First-principles data

## platinum cadmium phosphide Pt₅CdP (space group P4/mmm)
hybrid DFT (HSE06) results
density of states within about 0.4 eV of the Fermi level: 0.303 states/eV per atom

## Mg₄RhAu₂Ag intermetallic (space group R3̄m), (112̄0) slab, thickness t = 9.1 Å
DFT (PBEsol) results
surface energy: 1.1 J/m2

## tantalum silicide Ta₂Si (space group I4/mcm), Pt at the Si position (Pt_Si), 1 of 8 replaced
WC results
remark: doubtful: it includes the strain energy of another functional's geometry
substitution energy: 0.5 eV

## CrIr₅ intermetallic (space group Amm2)
PET-OMat-S (machine-learned potential) results
volume: 14 Å³/atom

## Cu₂SiS₃(110) surface (space group Cmc2₁), thickness t = 16.3 Å
DFT (LDA) results
remark: doubtful: it includes the strain energy of another functional's geometry
surface energy: 0.6 J/m2

## indium gallium arsenide In₃GaAs₄ (space group P4̄m2), neutral As self-interstitial (Asᵢ), cell size N_atoms = 32
DFT (LDA) results
remark: doubtful: the moment doesn't fit the electron count, so bands are partly filled on this k-mesh
net spin moment of the cell: 0.703 μB
largest spin moment on one atom: 0.202 μB

## calcium vanadium oxide Ca₅VO₆ (space group C2/m), neutral vacant Ca site (Va_Ca) (site 2 of 3), 36-atom supercell, referenced to the pure elements
SOGGA results
remark: not the ground state; doubtful: it includes the strain energy of another functional's geometry
formation energy: 2.2 eV

## ZrTaW4 (space group P63mc)
EAM (force field) results
shear modulus (Hill average): 98.18 GPa
Young's modulus (Hill average): 257.5 GPa
highest zone-centre vibration of the computed cell: 263.0 cm⁻¹
energy of mixing from TaW2 and ZrW2 in the P63/mmc structure: -22.16 meV/atom
Poisson's ratio (Hill average): 0.311
longitudinal speed of sound in a polycrystal: 4.829 km/s

## HBiSe₂O₆ (space group Cmc2₁), 2D sheet, 3 ML
PBEsol+D3(BJ) results
calculated band gap: 2.1 eV

## thallium indium fluoride TlInF₃ (space group C2/m), (110) slab, thickness t = 8.4 Å
DFT (PBEsol) results
surface energy: 0.2 J/m2

## calcium copper germanide Ca₂Cu₃Ge (space group P6₃/mmc), Ga at the Ge position (Ga_Ge), 1 of 6 replaced
DFT (PBEsol) results
density of states within about 0.4 eV of the Fermi level: 0.397 states/eV per atom

## tin telluride SnTe₅, (100)-oriented slab, ~11 Å thick, outermost Te replaced by S
PBEsol+SOC results
density of states within about 0.2 eV of the Fermi level: 0.463 states/eV per atom

## Pt₅PdZn₄ intermetallic (space group P4/mmm)
DFT (r2SCAN) results
volume: 14 Å³/atom

## BaPtPd₂ intermetallic (space group C2/m), neutral interstitial N atom (Nᵢ), 36-atom supercell, referenced to the pure elements
DFT (r2SCAN) results
formation energy: 1.3 eV

## Ag2CuSbS4 (space group I-42m)
DFT (r2SCAN) results
remark: doubtful: the average over energy may be far from the value at the Fermi level itself, and can even change the other way
density of states within about 0.4 eV of the Fermi level: 0.179 states/eV per atom

## ScPd5S (space group P4/mmm), neutral S vacancy, 28-atom cell, from the pure elements
DFT (r2SCAN) results
formation energy: 1.4 eV